{"compound": "Ca₃O₂", "space_group": "Cmcm", "method": "r2SCAN", "magnetization M [Bohr magnetons per atom]": 0.00}
{"compound": "Ta₄Si₃", "space_group": "Cmcm", "method": "r2SCAN", "average volume per atom [Å³ per atom]": 15.7}
{"compound": "ZnFeIn2Ga2O7N", "space_group": "P3m1", "method": "r2SCAN+U", "magnetization M [Bohr magnetons per atom]": 0.00}
{"compound": "CaFeN₂", "space_group": "I-42d", "method": "r2SCAN", "magnetization M [Bohr magnetons per atom]": 0.00}
{"compound": "GdCu₂O₄", "space_group": "C2/c", "method": "r2SCAN+U", "volumetric mass density [g cm⁻³]": 7.41, "energy relative to competing phases [meV per atom]": -42}
{"compound": "FeCoAl₃", "space_group": "I4mm", "system": "compare: mixture", "method": "BEEF-vdW", "energy of formation ΔEf at the BEEF-vdW level [eV per atom]": -0.405, "BEEF-vdW ensemble spread in E_form [eV per atom]": 0.056, "ensemble spread of the energy of decomposition into competing phases [meV per atom]": 5, "ensemble probability of stability against decomposition into its competing phases [%]": 0.00}
{"compound": "LiCo₂Rh", "space_group": "P-3m1", "method": "r2SCAN", "heat of formation [eV per atom]": 0.03}
{"compound": "Fe₂₁Al₉O₄₀", "space_group": "C2", "method": "r2SCAN+U", "shear modulus μ [GPa]": 74, "Young's modulus (Y) [GPa]": 195}
{"compound": "MnFe₂TcO₆", "space_group": "R3", "method": "r2SCAN+U", "magnetization M [Bohr magnetons per atom]": 0.20}
{"compound": "Sr₂Mg₁₀Cd₂Sn₇", "space_group": "I4mm", "method": "r2SCAN", "volumetric mass density [g cm⁻³]": 4.30, "energy relative to competing phases [meV per atom]": 38, "cohesion energy [eV per atom]": 2.49, "electronic DOS g(EF) [per eV per atom]": 0.06}
{"compound": "ZrNi₄Ag", "space_group": "F-43m", "method": "r2SCAN", "shear modulus μ [GPa]": 91, "Young's modulus (Y) [GPa]": 235}
{"compound": "Au₂MoS₄", "space_group": "P6₃/mmc", "method": "r2SCAN+rVV10", "average volume per atom [Å³ per atom]": 19.1}
{"compound": "HfSnSe3", "space_group": "Pnma", "method": "r2SCAN", "heat of formation [eV per atom]": -1.12}
{"compound": "Zn₃ScN₃", "space_group": "R-3m", "method": "r2SCAN", "average volume per atom [Å³ per atom]": 11.5}
{"compound": "Na₂OsF₇", "space_group": "P6₃mc", "method": "r2SCAN", "heat of formation [eV per atom]": -2.44}
{"compound": "CoAgGe", "space_group": "Pnma", "method": "r2SCAN", "volumetric mass density [g cm⁻³]": 9.21, "energy relative to competing phases [meV per atom]": 228, "cohesion energy [eV per atom]": 3.67, "electronic DOS g(EF) [per eV per atom]": 0.28}
{"compound": "Mg₃SbP", "space_group": "R3c", "method": "r2SCAN", "magnetization M [Bohr magnetons per atom]": 0.00}
{"compound": "wolframite-type InVO₄", "method": "HSE06", "theoretical smallest valence-to-conduction band separation at the same k-point [eV]": 3.04}
{"compound": "RuNF₂", "space_group": "P2₁/c", "method": "PET-MAD, harmonic, on a structure that the potential relaxed and DFT didn't", "lowest zone-center optical phonon frequency (MLIP, imaginary shown as negative) [1/cm]": 93, "ML-potential frequency of the top Gamma-point phonon excluding the LO shift [1/cm]": 2140, "MLIP-predicted frequency of the softest cell-doubling mode (negative for an unstable mode) [1/cm]": 56, "MLIP minimum phonon frequency ω_min (negative if imaginary, otherwise 0) [1/cm]": 0, "highest phonon frequency from a machine-learned interatomic potential [1/cm]": 2141, "mean phonon frequency ⟨ω⟩ (MLIP) [1/cm]": 384}
{"compound": "YSi₅", "space_group": "P1", "method": "r2SCAN", "volumetric mass density [g cm⁻³]": 3.08, "energy relative to competing phases [meV per atom]": 50, "cohesion energy [eV per atom]": 4.85, "electronic DOS g(EF) [per eV per atom]": 0.14}
{"compound": "RuTa2O7", "space_group": "Pnma", "method": "r2SCAN+rVV10", "max. atomic moment [μ_B]": 1.00, "magnetization [T]": 0.00, "energy gain of the FM state over the most stable alternative spin configuration [meV per magnetic atom]": -169}
{"compound": "Ba₂CuSb", "space_group": "Fm-3m", "method": "r2SCAN+rVV10", "shear modulus μ [GPa]": 17, "Young's modulus (Y) [GPa]": 44}
{"compound": "Zn₂MnSnO₆", "space_group": "P1", "method": "r2SCAN+U+rVV10", "average volume per atom [Å³ per atom]": 10.8}
{"compound": "La₂FeS₄", "space_group": "Pnma", "method": "r2SCAN+rVV10", "average volume per atom [Å³ per atom]": 24.1}
{"compound": "Ti₄V₄N₇", "space_group": "I4/mmm", "method": "r2SCAN", "volumetric mass density [g cm⁻³]": 5.62, "energy relative to competing phases [meV per atom]": 47, "cohesion energy [eV per atom]": 6.30, "electronic DOS g(EF) [per eV per atom]": 0.36}
{"compound": "ZnNiSb2O5", "space_group": "P21/c", "method": "r2SCAN+U+rVV10", "average volume per atom [Å³ per atom]": 16.1}
{"compound": "KMgSb", "space_group": "P4/nmm", "method": "G0W0 with spin-orbit coupling", "theoretical bandgap [eV]": 2.28}
{"compound": "AlAsO₄", "space_group": "P3₁21", "system": "(01-11) surface", "method": "r2SCAN+rVV10", "E_surf [J m-2]": 1.14}
{"compound": "Nb7S8", "space_group": "P3m1", "method": "r2SCAN", "volumetric mass density [g cm⁻³]": 5.93, "energy relative to competing phases [meV per atom]": 54, "cohesion energy [eV per atom]": 5.75, "electronic DOS g(EF) [per eV per atom]": 0.56}
{"compound": "CoSbO₃", "space_group": "R-3", "method": "r2SCAN+U+rVV10", "heat of formation [eV per atom]": -1.44}
{"compound": "WRe₃C₂", "space_group": "P-6m2", "method": "r2SCAN", "shear modulus μ [GPa]": 273.3, "Young's modulus (Y) [GPa]": 671}
{"compound": "AlNbN₂", "space_group": "P6₃/mmc", "system": "(10-13) surface", "method": "r2SCAN", "E_surf [J m-2]": 2.82}